Simulation summary

a-In-Ga-O (cation ratio In:Ga = 2:1), Ga atom (bonded to 5 O; to 4 O without the defect; 3.68 Å from the defect) at an O vacancy holding one H (charge +1; as H on metal; the missing O was bonded to 3 In and 1 Ga; nearest metals In at 2.1 Å, Ga at 2.1 Å, In at 2.4 Å, In at 2.6 Å and In at 3.3 Å)
functional: r²SCAN
remark: not checked against measurements; a learned potential made the glass; without the cell's charged background, about 0.2 eV higher per unit of positive charge; with the core hole its sign may differ
Ga 1s BE shift (initial state only) vs. mean Ga BE of the defect-free film: 0.01 eV
initial-state Ga 1s core-level binding energy shift relative to the same atom in the defect-free structure: -0.25 eV

amorphous indium gallium zinc oxide with an atomic ratio of In:Ga:Zn = 1:2:1, Ga atom (bonded to 4 O; 3.02 Å from the defect) at an O vacancy (charge +2; the missing O was bonded to 2 Ga and 1 Zn; nearest metals Zn at 2.2 Å, Ga at 2.3 Å, Ga at 2.3 Å, Ga at 3.0 Å and Ga at 3.2 Å)
functional: r²SCAN
remark: not checked against measurements; a learned potential made the glass; without the cell's charged background, about 0.2 eV higher per unit of positive charge; with the core hole its sign may differ
Ga 1s BE shift (initial state only) vs. mean Ga BE of the defect-free film: -0.03 eV
initial-state Ga 1s core-level binding energy shift relative to the same atom in the defect-free structure: 0.15 eV

amorphous InGaZnO4 with a low mass density of 4.75 g cm⁻³, Ga atom (bonded to 4 O; 3.66 Å from the defect) at an O vacancy holding one H (charge +1; as H on metal; the missing O was bonded to 1 In, 1 Ga and 2 Zn; nearest metals Zn at 1.7 Å, Zn at 1.9 Å, Ga at 2.2 Å, In at 2.5 Å and Zn at 3.1 Å)
functional: r²SCAN
remark: not checked against measurements; a learned potential made the glass; without the cell's charged background, about 0.2 eV higher per unit of positive charge; with the core hole its sign may differ
Ga 1s BE shift (initial state only) vs. mean Ga BE of the defect-free film: 0.21 eV
initial-state Ga 1s core-level binding energy shift relative to the same atom in the defect-free structure: 0.34 eV

amorphous indium gallium zinc oxide with an atomic ratio of In:Ga:Zn = 1:1:4, Ga atom (with a share of the trapped electrons; neighbours O at 1.86, 1.88 and 1.93 Å; nearest metal Zn at 2.65 Å; 1.47 Å from the defect) at an O vacancy (charge 0; the missing O was bonded to 1 Ga and 2 Zn; nearest metals Ga at 1.5 Å, Zn at 1.7 Å, Zn at 1.7 Å, Zn at 3.4 Å and Zn at 3.4 Å)
functional: r²SCAN
remark: not checked against measurements; a learned potential made the glass; with the core hole its sign may differ
Ga 1s BE shift (initial state only) vs. mean Ga BE of the defect-free film: 0.53 eV
initial-state Ga 1s core-level binding energy shift relative to the same atom in the defect-free structure: 0.46 eV

a-Ga-Zn-O (cation ratio Ga:Zn = 2:1), Ga atom (bonded to 4 O; 3.70 Å from the defect) at an O vacancy (charge +2; the missing O was bonded to 1 Ga and 2 Zn; nearest metals Ga at 1.9 Å, Zn at 2.9 Å, Ga at 2.9 Å, Zn at 3.0 Å and Zn at 3.1 Å)
functional: r²SCAN
remark: not checked against measurements; a learned potential made the glass; without the cell's charged background, about 0.2 eV higher per unit of positive charge; with the core hole its sign may differ
Ga 1s BE shift (initial state only) vs. mean Ga BE of the defect-free film: -0.10 eV
initial-state Ga 1s core-level binding energy shift relative to the same atom in the defect-free structure: 0.24 eV

amorphous indium gallium zinc oxide with an atomic ratio of In:Ga:Zn = 1:4:1, Ga atom (bonded to 5 O; 3.65 Å from the defect) at an O vacancy holding one H (charge -1; as H on metal; the missing O was bonded to 1 In and 2 Ga; nearest metals Ga at 1.5 Å, In at 1.6 Å, Ga at 2.3 Å, Ga at 3.3 Å and Zn at 3.6 Å)
functional: r²SCAN
remark: not checked against measurements; a learned potential made the glass; metals trap two of the electrons, and in HSE06 such forms are almost never as stable as charge +1; without the cell's charged background, about 0.2 eV higher per unit of positive charge; with the core hole its sign may differ
Ga 1s BE shift (initial state only) vs. mean Ga BE of the defect-free film: 0.60 eV
initial-state Ga 1s core-level binding energy shift relative to the same atom in the defect-free structure: 0.02 eV

a-Ga-Zn-O (cation ratio Ga:Zn = 1:5), Ga atom (bonded to 4 O; 2.97 Å from the defect) at an O vacancy holding one H (charge +1; as H on metal; the missing O was bonded to 4 Zn; nearest metals Zn at 1.7 Å, Zn at 2.1 Å, Zn at 2.7 Å, Zn at 2.7 Å and Ga at 3.2 Å)
functional: r²SCAN
remark: not checked against measurements; a learned potential made the glass; without the cell's charged background, about 0.2 eV higher per unit of positive charge; with the core hole its sign may differ
Ga 1s BE shift (initial state only) vs. mean Ga BE of the defect-free film: -0.32 eV
initial-state Ga 1s core-level binding energy shift relative to the same atom in the defect-free structure: -0.01 eV

a-Ga-Zn-O (cation ratio Ga:Zn = 5:1), Ga atom (with a share of the trapped electrons; neighbours O at 1.95, 1.97, 1.99 and 2.17 Å; nearest metal Ga at 2.48 Å; 2.61 Å from the defect) at interstitial H (charge -1; as a hydroxyl; nearest metals Ga at 2.3 Å, Zn at 2.4 Å, Ga at 2.5 Å, Ga at 2.6 Å and Ga at 2.7 Å)
functional: r²SCAN
remark: not checked against measurements; a learned potential made the glass; metals trap two of the electrons, and in HSE06 such forms are almost never as stable as charge +1; includes a lasting rearrangement of the glass; without the cell's charged background, about 0.2 eV higher per unit of positive charge; with the core hole its sign may differ
Ga 1s BE shift (initial state only) vs. mean Ga BE of the defect-free film: 0.47 eV
initial-state Ga 1s core-level binding energy shift relative to the same atom in the defect-free structure: 0.27 eV

amorphous indium gallium zinc oxide with an atomic ratio of In:Ga:Zn = 1:3:2, Ga atom (bonded to 4 O and 1 H; to 4 O without the defect; 1.80 Å from the defect) at interstitial H (charge -1; as H on metal; nearest metals Zn at 1.6 Å, Ga at 1.8 Å, Zn at 2.8 Å, Zn at 2.9 Å and Ga at 2.9 Å)
functional: r²SCAN
remark: not checked against measurements; a learned potential made the glass; usually not the lowest form at this charge; without the cell's charged background, about 0.2 eV higher per unit of positive charge; with the core hole its sign may differ
Ga 1s BE shift (initial state only) vs. mean Ga BE of the defect-free film: -0.23 eV
initial-state Ga 1s core-level binding energy shift relative to the same atom in the defect-free structure: -0.08 eV

Ga2O3 in the amorphous phase, Ga atom (bonded to 5 O; to 4 O without the defect; 3.34 Å from the defect) at an O vacancy holding one H (charge -1; as H on metal; the missing O was bonded to 3 Ga; nearest metals Ga at 1.6 Å, Ga at 1.6 Å, Ga at 2.1 Å, Ga at 3.3 Å and Ga at 3.4 Å)
functional: r²SCAN
remark: not checked against measurements; a learned potential made the glass; metals trap two of the electrons, and in HSE06 such forms are almost never as stable as charge +1; without the cell's charged background, about 0.2 eV higher per unit of positive charge; with the core hole its sign may differ
Ga 1s BE shift (initial state only) vs. mean Ga BE of the defect-free film: 0.15 eV
initial-state Ga 1s core-level binding energy shift relative to the same atom in the defect-free structure: -0.11 eV

amorphous In-Ga-Zn oxide (In:Ga:Zn = 4:2:3), Ga atom (bonded to 4 O; 2.31 Å from the defect) at interstitial H (charge -1; as a hydroxyl; nearest metals Ga at 2.3 Å, Zn at 2.5 Å, Zn at 2.5 Å, Zn at 2.5 Å and Ga at 2.6 Å)
functional: r²SCAN
remark: not checked against measurements; a learned potential made the glass; it may ionize in a larger cell; metals trap two of the electrons, and in HSE06 such forms are almost never as stable as charge +1; without the cell's charged background, about 0.2 eV higher per unit of positive charge; with the core hole its sign may differ
Ga 1s BE shift (initial state only) vs. mean Ga BE of the defect-free film: -0.14 eV
initial-state Ga 1s core-level binding energy shift relative to the same atom in the defect-free structure: 0.20 eV

amorphous indium gallium zinc oxide with an atomic ratio of In:Ga:Zn = 5:1:6, Ga atom (bonded to 5 O; 3.97 Å from the defect) at an O vacancy holding one H (charge +1; as H on metal; the missing O was bonded to 1 In and 3 Zn; nearest metals Zn at 1.8 Å, In at 2.1 Å, Zn at 2.4 Å, Zn at 2.4 Å and In at 3.6 Å)
functional: r²SCAN
remark: not checked against measurements; a learned potential made the glass; without the cell's charged background, about 0.2 eV higher per unit of positive charge; with the core hole its sign may differ
Ga 1s BE shift (initial state only) vs. mean Ga BE of the defect-free film: 0.06 eV
initial-state Ga 1s core-level binding energy shift relative to the same atom in the defect-free structure: 0.02 eV

a-Ga-Zn-O (cation ratio Ga:Zn = 1:1), Ga atom (bonded to 4 O; 3.54 Å from the defect) at interstitial H (charge +1; as a hydroxyl; nearest metals Ga at 2.4 Å, Ga at 2.5 Å, Ga at 2.5 Å, Zn at 2.6 Å and Zn at 2.7 Å)
functional: r²SCAN
remark: not checked against measurements; a learned potential made the glass; without the cell's charged background, about 0.2 eV higher per unit of positive charge; with the core hole its sign may differ
Ga 1s BE shift (initial state only) vs. mean Ga BE of the defect-free film: 0.29 eV
initial-state Ga 1s core-level binding energy shift relative to the same atom in the defect-free structure: 0.10 eV

a-In-Ga-O (cation ratio In:Ga = 1:5), Ga atom (neighbours O at 1.82, 1.84, 2.05 and 2.07 Å; H at 1.68 Å; nearest metal Ga at 2.97 Å; 1.68 Å from the defect) at an O vacancy holding one H (charge -1; as H on metal; the missing O was bonded to 3 Ga; nearest metals Ga at 1.8 Å, Ga at 1.9 Å, Ga at 2.2 Å, Ga at 3.3 Å and Ga at 3.9 Å)
functional: r²SCAN
remark: not checked against measurements; a learned potential made the glass; metals trap two of the electrons, and in HSE06 such forms are almost never as stable as charge +1; without the cell's charged background, about 0.2 eV higher per unit of positive charge; with the core hole its sign may differ
Ga 1s BE shift (initial state only) vs. mean Ga BE of the defect-free film: 0.23 eV
initial-state Ga 1s core-level binding energy shift relative to the same atom in the defect-free structure: 0.60 eV

amorphous indium gallium zinc oxide with an atomic ratio of In:Ga:Zn = 1:3:6, Ga atom (bonded to 5 O; 3.85 Å from the defect) at interstitial H (charge +1; as a hydroxyl; nearest metals Zn at 2.4 Å, Zn at 2.5 Å, Zn at 2.5 Å, Zn at 2.6 Å and Ga at 2.8 Å)
functional: r²SCAN
remark: not checked against measurements; a learned potential made the glass; without the cell's charged background, about 0.2 eV higher per unit of positive charge; with the core hole its sign may differ
Ga 1s BE shift (initial state only) vs. mean Ga BE of the defect-free film: -0.02 eV
initial-state Ga 1s core-level binding energy shift relative to the same atom in the defect-free structure: 0.01 eV

amorphous In-Ga-Zn oxide (In:Ga:Zn = 3:1:1), Ga atom (with a share of the trapped electrons; neighbours O at 1.92, 1.93 and 1.99 Å; nearest metal In at 2.96 Å; 1.58 Å from the defect) at an O vacancy (charge 0; the missing O was bonded to 2 In and 1 Ga; nearest metals Ga at 1.6 Å, In at 1.9 Å, In at 2.6 Å, In at 3.5 Å and In at 3.7 Å)
functional: r²SCAN
remark: not checked against measurements; a learned potential made the glass; it may ionize in a larger cell; with the core hole its sign may differ
Ga 1s BE shift (initial state only) vs. mean Ga BE of the defect-free film: 0.31 eV
initial-state Ga 1s core-level binding energy shift relative to the same atom in the defect-free structure: -0.01 eV

amorphous indium gallium zinc oxide with an atomic ratio of In:Ga:Zn = 2:1:1, Ga atom (bonded to 4 O; 3.95 Å from the defect) at an O vacancy (charge 0; the missing O was bonded to 2 In and 2 Zn; nearest metals Zn at 1.6 Å, In at 1.9 Å, In at 2.2 Å, Zn at 2.4 Å and In at 3.5 Å)
functional: r²SCAN
remark: not checked against measurements; a learned potential made the glass; with the core hole its sign may differ
Ga 1s BE shift (initial state only) vs. mean Ga BE of the defect-free film: 0.09 eV
initial-state Ga 1s core-level binding energy shift relative to the same atom in the defect-free structure: 0.15 eV

amorphous indium gallium zinc oxide with an atomic ratio of In:Ga:Zn = 2:1:2, Ga atom (bonded to 5 O; 2.77 Å from the defect) at interstitial H (charge -1; as a hydroxyl; nearest metals Zn at 2.4 Å, Ga at 2.5 Å, Ga at 2.6 Å, In at 2.8 Å and Ga at 2.8 Å)
functional: r²SCAN
remark: not checked against measurements; a learned potential made the glass; the structure isn't a minimum in HSE06; it may ionize in a larger cell; metals trap two of the electrons, and in HSE06 such forms are almost never as stable as charge +1; includes a lasting rearrangement of the glass; without the cell's charged background, about 0.2 eV higher per unit of positive charge; with the core hole its sign may differ
Ga 1s BE shift (initial state only) vs. mean Ga BE of the defect-free film: -0.21 eV
initial-state Ga 1s core-level binding energy shift relative to the same atom in the defect-free structure: 0.13 eV

amorphous indium gallium zinc oxide with an atomic ratio of In:Ga:Zn = 3:1:2, Ga atom (bonded to 4 O; 3.48 Å from the defect) at interstitial H (charge +1; as a hydroxyl; nearest metals Zn at 2.3 Å, Zn at 2.4 Å, In at 2.6 Å, In at 2.6 Å and In at 2.8 Å)
functional: r²SCAN
remark: not checked against measurements; a learned potential made the glass; without the cell's charged background, about 0.2 eV higher per unit of positive charge; with the core hole its sign may differ
Ga 1s BE shift (initial state only) vs. mean Ga BE of the defect-free film: -0.05 eV
initial-state Ga 1s core-level binding energy shift relative to the same atom in the defect-free structure: -0.12 eV